r2SCAN+rVV10 + harmonic transition-state theory on rescaled r2SCAN geometries and vibrations gives O migration by the interstitial mechanism in Ni2Si in Pnma (in the fastest direction, along [010], under 1 bar each of H2O and H2, as if the solution stayed dilute and no compound formed) (remark: not checked against measurements) a log10 P (permeability in atoms/m/s, T = 100 °C) of -25.5, a log10 P (permeability in atoms/m/s, T = 400 °C) of -5.3 and a log10 P (permeability in atoms/m/s, T = 800 °C) of 4.3.
PBEsol ΔSCF on r2SCAN+rVV10 geometries gives a C atom (in CH3; bonded to 3 H, and to O of the surface) of reacted SiMe3(NMe2) (split into C4H12NSi (on Ir and O) and CH3 (on O)) on Ir(111), with a quarter layer of O in fcc hollows (2×2) (coverage 0.98 per nm²) (remark: its lab check passed, but had no case like this; other products may be lower) a C 1s core-level binding energy relative to E_F (calibrated against one experimental peak) of 286.04 eV.